{"formula": "a single Mn adatom on Al(100)", "xc": "r2SCAN+rVV10", "remark": "this method missed its lab check on barriers", "Ed (hopping, easiest direction) [eV]": 0.768, "activation barrier for atomic exchange between the adatom and the surface layer [eV]": 0.302}
{"formula": "isolated Co adatom on a pseudomorphic Ru monolayer on Ir(111)", "xc": "DFT-PBEsol", "remark": "not checked against measurements; the added element's arrangement is assumed", "Ed (hopping, easiest direction) [eV]": 0.340}
{"formula": "isolated Ti adatom on single-layer hexagonal BN", "xc": "HSE06//r2SCAN+rVV10", "remark": "the same calculation in r2SCAN+rVV10 missed its lab check on barriers", "Ed (hopping, easiest direction) [eV]": 0.162}
{"formula": "a single Cr adatom on θ-TaN(0001), with a full layer of NH in the places of the next N", "xc": "r2SCAN+rVV10", "remark": "this method missed its lab check on barriers; the program warned about an electronic state; the slab's magnetism may be an artefact; an idealized termination", "Ed (hopping, easiest direction) [eV]": 1.035}
{"formula": "single W adatom on Si-substituted Cu(111) (Si in 1/4 of the top layer)", "xc": "DFT-PBEsol", "remark": "not checked against measurements; functionals disagree on its spin; the added element's arrangement is assumed", "Ed (hopping, easiest direction) [eV]": 1.137, "activation barrier for atomic exchange between the adatom and the surface layer [eV]": 0.703}
{"formula": "single antimony adatom on the fluorine-terminated (111) surface of silicon (one fluorine atom per top-layer atom)", "xc": "r2SCAN+rVV10", "remark": "this method missed its lab check on barriers; the adatom is metastable, as it's lower once it enters or rearranges the surface; an idealized termination", "Ed (hopping, easiest direction) [eV]": 0.011}
{"formula": "single In adatom on monolayer MoSe2", "xc": "r2SCAN+rVV10", "remark": "this method missed its lab check on barriers; the program warned about an electronic state", "Ed (hopping, easiest direction) [eV]": 0.097}
{"formula": "single fluorine adatom supported on monolayer ZrS2 in the 1T phase", "xc": "HSE06//r2SCAN+rVV10", "remark": "the same calculation in r2SCAN+rVV10 missed its lab check on barriers; the program warned about an electronic state; may depend on the cell and k-mesh", "Ed (hopping, easiest direction) [eV]": 0.767}
{"formula": "individual P atom on the (0001) surface of Ti", "xc": "RPBE", "remark": "the same calculation in r2SCAN+rVV10 missed its lab check on barriers", "Ed (hopping, easiest direction) [eV]": 0.111}
{"formula": "a single F adatom on Re(0001)", "xc": "RPBE", "remark": "the same calculation in r2SCAN+rVV10 missed its lab check on barriers", "Ed (hopping, easiest direction) [eV]": 0.149}
{"formula": "one Al adatom on graphene stretched biaxially by 1.5%", "xc": "r2SCAN+rVV10", "remark": "this method missed its lab check on barriers", "Ed (hopping, easiest direction) [eV]": 0.102}
{"formula": "single W adatom on Ti-substituted Ta(110) (Ti in 1/4 of the top layer)", "xc": "DFT-PBEsol", "remark": "not checked against measurements; the added element's arrangement is assumed", "Ed (hopping, easiest direction) [eV]": 0.851}
{"formula": "single chromium adatom supported on monolayer PtSe2 in the 1T phase", "xc": "r2SCAN+rVV10", "remark": "this method missed its lab check on barriers; may depend on the cell and k-mesh; assumes that the spin changes freely along the path", "Ed (hopping, easiest direction) [eV]": 0.214}
{"formula": "single W adatom on Au-substituted Ru(0001) (Au in 1/4 of the top layer)", "xc": "RPBE", "remark": "not checked against measurements; the added element's arrangement is assumed", "Ed (hopping, easiest direction) [eV]": 2.029, "activation barrier for atomic exchange between the adatom and the surface layer [eV]": 1.889}
{"formula": "individual Mn atom on the (100) surface of Ag", "xc": "DFT-PBEsol", "remark": "the same calculation in r2SCAN+rVV10 missed its lab check on barriers", "Ed (hopping, easiest direction) [eV]": 0.587, "activation barrier for atomic exchange between the adatom and the surface layer [eV]": 0.567}
{"formula": "a single Al adatom on Pt(111) under 1.5% of biaxial tension", "xc": "RPBE", "remark": "not checked against measurements", "Ed (hopping, easiest direction) [eV]": 0.231}
{"formula": "lone Co ad-atom on V(110)", "xc": "DFT-PBEsol", "remark": "the same calculation in r2SCAN+rVV10 missed its lab check on barriers; functionals disagree on its spin", "Ed (hopping, easiest direction) [eV]": 0.357}
{"formula": "individual Cr atom on the (100) surface of Fe", "xc": "RPBE", "remark": "the same calculation in r2SCAN+rVV10 missed its lab check on barriers; functionals disagree on its spin", "Ed (hopping, easiest direction) [eV]": 0.325, "activation barrier for atomic exchange between the adatom and the surface layer [eV]": 0.573}
{"formula": "a single Pt adatom on Zr(0001)", "xc": "DFT-PBEsol", "remark": "the same calculation in r2SCAN+rVV10 missed its lab check on barriers", "Ed (hopping, easiest direction) [eV]": 0.335}
{"formula": "individual In atom on the (0001) surface of Zn", "xc": "DFT-PBEsol", "remark": "the same calculation in r2SCAN+rVV10 missed its lab check on barriers", "Ed (hopping, easiest direction) [eV]": 0.012}
{"formula": "a single Sb adatom on monolayer 1T-PtS2", "xc": "HSE06//r2SCAN+rVV10", "remark": "the same calculation in r2SCAN+rVV10 missed its lab check on barriers; assumes that the spin changes freely along the path; functionals disagree on its spin", "Ed (hopping, easiest direction) [eV]": 0.136}
{"formula": "adsorbed Mo monomer on a pseudomorphic Co double layer on Rh(111)", "xc": "DFT-PBEsol", "remark": "not checked against measurements; a lower route may have been missed; it's partly embedded in the top layer; functionals disagree on its spin; the added element's arrangement is assumed", "Ed (hopping, easiest direction) [eV]": 0.671, "activation barrier for atomic exchange between the adatom and the surface layer [eV]": 0.571}
{"formula": "single Ni atom adsorbed on TiN(111) with a complete O overlayer at the bulk-continuation N sites", "xc": "rev-vdW-DF2", "remark": "the same calculation in r2SCAN+rVV10 missed its lab check on barriers; an idealized termination", "Ed (hopping, easiest direction) [eV]": 0.463}
{"formula": "a single Ir adatom on monolayer WSe2 under 3% of biaxial tension", "xc": "DFT-PBEsol", "remark": "the same calculation in r2SCAN+rVV10 missed its lab check on barriers", "Ed (hopping, easiest direction) [eV]": 1.605}